First-principles data

When InGa2Al2P5 (space group Imm2) is calculated with PET-OMAD-S (machine-learned potential), the Debye temperature (elastic) is 396.6 K.
When InAl2NAs2 (space group Imm2, no. 44) is calculated with HISS+SOC, the computed energy gap is 1.21 eV.
When the yttrium scandium silicide Y2ScSi6 (space group P6/mmm, no. 191) is calculated with LAK (remark: doubtful), the density of states within about 0.2 eV of the Fermi energy is 0.543 states/eV per atom.
We ran DFT-HSE06 on ScTiW4 intermetallic (space group F-43m, no. 216) (remark: doubtful: it includes the strain energy of another functional's geometry) and found that its heat of formation is 0.10 eV per atom.